Simulation summary

Within GGA-PBEsol, the (111) facet of vacancy-ordered double perovskite cesium hafnium bromide (thickness t = 6.2 Å) is found to have a surface energy of 0.1 J/m2.
Within r²SCAN, the (110) surface of CoNiAs (F-43m) (7.6 Å film) is found to have a surface energy of 1.5 J/m2.
The (11-20) surface of Mg2LaZn2Sn2 (R-3m) (11.7 Å film) was studied in HSE (remark: doubtful: it includes the strain energy of another functional's geometry), where its surface energy equals 0.6 J/m2.
The (100) facet of InAuCa (Pnma) (thickness t = 14.6 Å) was studied in WC (remark: doubtful: it includes the strain energy of another functional's geometry), where its surface energy equals 1.1 J/m2.
The (11-20) facet of ZnAg4Mg2Ba (R-3m) (thickness t = 9.2 Å) was studied in HSE (remark: doubtful: it includes the strain energy of another functional's geometry), where its surface energy equals 0.6 J/m2.
Within GGA-PBEsol, the (010) facet of Rb2Si2Se5 (C2/c) (thickness t = 8.0 Å) is found to have a surface energy of 0.1 J/m2.
The (001) surface of CaNiIn2 (Cmcm) (3.8 Å film) was studied in HSEsol (remark: doubtful: it includes the strain energy of another functional's geometry), where its surface energy equals 1.3 J/m2.
The (10-10) facet of Ru3Sc3BP2 (P-62m) (thickness t = 22.6 Å) was studied in GGA-PBEsol, where its surface energy equals 2.3 J/m2.
Within GGA-PBEsol, the (100) surface of Cd2SnSiP4 (I-4) (5.8 Å film) is found to have a surface energy of 0.7 J/m2.
Within HSE, the (101) facet of Ag3Te2 (P-421m) (thickness t = 8.3 Å) (remark: doubtful: it includes the strain energy of another functional's geometry) is found to have a surface energy of 0.2 J/m2.
The (110) facet of Sc4Y5Mg (P4/mmm) (thickness t = 4.9 Å) was studied in WC (remark: doubtful: it includes the strain energy of another functional's geometry), where its surface energy equals 1.2 J/m2.
Within HSE, the (0001) facet of hcp calcium (thickness t = 16.0 Å) (remark: doubtful: it includes the strain energy of another functional's geometry) is found to have a surface energy of 0.5 J/m2.
The (100) surface of BaPd2InGe (P4/nmm) (9.0 Å film) was studied in GGA-PBEsol, where its surface energy equals 0.8 J/m2.
The (001) facet of PtCaGe (P213) (thickness t = 12.9 Å) was studied in PET-OMat-S (machine-learned potential), where its surface energy equals 0.9 J/m2.
The (001) facet of Zn2YGe2 (Cmcm) (thickness t = 7.9 Å) was studied in r2SCAN+SOC, where its surface energy equals 1.0 J/m2.
The (10-11) surface of BaMg2Ag2Ga2 (R-3m) (11.6 Å film) was studied in r2SCAN+SOC (remark: doubtful: it includes the strain energy of another functional's geometry), where its surface energy equals 1.0 J/m2.
Within MACE-MPA-0 (machine-learned potential), the (100) facet of Al2Ni3 (Fdd2) (thickness t = 8.4 Å) is found to have a surface energy of 1.9 J/m2.
The (10-11) facet of Cd2Th (P6/mmm) (thickness t = 8.0 Å) was studied in HSE (remark: doubtful: it includes the strain energy of another functional's geometry), where its surface energy equals 1.0 J/m2.
Within vdW-DF3-opt1, the (110) facet of La2STe2 (Cmc21) (thickness t = 8.7 Å) (remark: doubtful: it includes the strain energy of another functional's geometry) is found to have a surface energy of 0.8 J/m2.
The (100) facet of BiNi2LaSb (P4/nmm) (thickness t = 9.1 Å) was studied in GGA-PBEsol, where its surface energy equals 0.8 J/m2.
Within r²SCAN, the (101) surface of TaIr4Al5 (P4/mmm) (8.7 Å film) is found to have a surface energy of 2.8 J/m2.
Within vdW-DF3-opt1, the (100) facet of MoV (Pmmn) (thickness t = 9.2 Å) (remark: doubtful: it includes the strain energy of another functional's geometry) is found to have a surface energy of 3.4 J/m2.
Within MACE-MPA-0 (machine-learned potential), the (010) facet of ordered WSi1.5Ge0.5 (Amm2) (thickness t = 9.1 Å) is found to have a surface energy of 1.7 J/m2.
Within PET-MAD-S 1.6 (machine-learned potential), the (11-20) facet of Al3GaP3As (P3m1) (thickness t = 9.7 Å) is found to have a surface energy of 0.8 J/m2.